DFT results

We ran hybrid DFT (HSE06) on interstitial C next to interstitial H in diamond cubic Si (Fd-3m) (in its lowest form at each charge) and found that its defect level E(+1/0) − E_v, hydrostatic strain with ΔV/V₀ = -1.5% is 0.552 eV, its defect level E(+1/0) − E_v, hydrostatic strain with ΔV/V₀ = +1.5% is 0.583 eV, its ε(+1/0) − E_VBM at -2% (001) biaxial strain, lowest-energy orientation is 0.411 eV, its ε(+1/0) − E_VBM at +2% (001) biaxial strain, lowest-energy orientation is 0.404 eV, its defect level E(+1/0) − E_v in the most stable orientation, uniaxially stressed along [110] to -1% strain is 0.481 eV and its defect level E(+1/0) − E_v in the most stable orientation, uniaxially stressed along [110] to +1% strain is 0.537 eV.

We ran PBE0-D3(BJ)//ωB97X-D3(BJ) on the gas-phase abstraction Sc(MeCp)3 + H → Sc(cyclo[C(CH2)CHCHCHCH])(MeCp)2 + H2 (remark: the same calculation in ωB97M-V missed its lab check on transition metals' reaction enthalpies) and found that its Δ_rH(298 K) is -82.9 kJ/mol.

When breakdown of RuCl(CO)₃ already adsorbed on ruthenium (0001) into RuCl(CO)₂* and CO* is calculated with rev-vdW-DF2 (remark: this method missed its lab check; an earlier saddle may be higher), the reaction barrier measured from the adsorbed reactant is 0.58 eV.

We ran PBE0-D3(BJ) on the gas-phase reaction MnCp2 + HF → MnCpF + CpH (remark: not checked against measurements; a ground state's spin is unsure) and found that its ΔH_rxn at 298 K is -15.1 kJ/mol and its reaction entropy change at 298 K, 1 bar is 5 J/(mol K).

We ran r2SCAN+rVV10 on WF₆ adsorbed on dehydrated a-SiO₂ with strained, exposed Si sites and a free OH density of 1.4 nm⁻² (molecular adsorbate, areal density 0.69 nm⁻²) (remark: one small patch, and a learned potential made the glass; the surface is metastable, as it has a lower form; at best metastable, as a reacted form is lower in r2SCAN+rVV10) and found that its adsorbate charge state from Bader charge analysis (net charge, electron gain negative) is -0.04 e and its adsorbate-induced shift of the vacuum level is 0.01 eV.

When tin-doped SiGe (F-43m) with a dopant concentration of 3.7×10²⁰ atoms/cm³ (1.56% of the silicon replaced) (ordered alloy, neutral dopants in a periodic supercell, undoped r2SCAN lattice parameters, without SOC) is calculated with LAK on r2SCAN geometries (remark: not checked against measurements), the energy of the L valley above the CBM (undoped) is 0.451 eV and the change in L-valley energy upon doping, measured from the conduction band edge is -0.007 eV.

We ran PBEsol on r2SCAN geometries on Bi_As at the (111) intrinsic stacking fault in AlAs (#216) (q = 0) (remark: not checked against measurements) and found that its E_seg at the site nearest the fault plane, negative for binding is -0.022 eV.

When gaseous AlMe2I (name: iododimethylaluminium) is calculated with CCSD(T)//ωB97X-D3(BJ), the ionisation energy (vertical) is 9.47 eV and the IE_ad is 9.10 eV.

When a Si dangling bond (backed by two Si and one O) (charge -1; 0.2 Å into the Si from the Si/SiO2 interface at the channel's upper face; nearest its centre are Si at 0.0 Å, O at 1.7 Å and Si at 2.4 Å) in a stack of La-doped HfO2/SiO2 on Si(001) is calculated with PBEsol on HSE06 geometries (remark: atoms' shifts narrowly missed their lab check; one small model of the interface), the initial-state contribution to the defect-induced Si 2p binding-energy shift of an atom 0.0 Å from the defect's center is -1.08 eV, the initial-state contribution to the defect-induced O 1s binding-energy shift of an atom 1.7 Å from the defect's center is -0.72 eV, the defect-induced ΔE_B(Si 2p) (initial state, averaged over 2 atoms 2.4 Å from the defect center) is -0.47 eV, the initial-state contribution to the defect-induced Si 2p binding-energy shift of an atom 3.2 Å from the defect's center is -0.38 eV, the initial-state contribution to the defect-induced O 1s binding-energy shift of an atom 3.4 Å from the defect's center is -0.10 eV and the defect-induced chemical shift of the oxygen 1s binding energy (initial state, one atom, lower-valued of 2 environments at 3.7 Å from the defect centre) is -0.21 eV.

When Hf₀.₅Zr₀.₅O₂:Ba (Pca2₁, 3.12% cation-site substitution, 1.56% of O sites vacant for charge balance) ((001) film, +3% biaxial strain, Zr₁₆Hf₁₅BaO₆₃ SQS cell, single domain, axis 1 = long axis, axis 3 ∥ P (fluorite reference)) is calculated with DFT (LDA) (remark: not checked against measurements), the piezoelectric coefficient e33 is -2.46 C m⁻², the piezoelectric coefficient e31 is -3.22 C m⁻², the piezoelectric coefficient e32 is -2.29 C m⁻², the piezoelectric coefficient e15 is -0.67 C m⁻² and the piezoelectric coefficient e24 is 0.36 C m⁻².

We ran RPBE on the Σ67 (337)[1-10] symmetric tilt grain boundary in fluorite NiSi2 (remark: not checked against measurements; a lower structure may exist; may depend on the cell's size) and found that its work of separation is 1.57 J/m2.

We ran rev-vdW-DF2//r2SCAN+rVV10 on the reaction Al* + ZrCl4(g) → [1 Zr in Al's place, with 1 Cl adsorbed]* + AlCl3(g) at a top Al atom (originally bonded to 3 O) on bare α-Al2O3(0001) (1.37 nm² cell) (remark: not checked against measurements) and found that its energy change of the conversion reaction is -0.36 eV.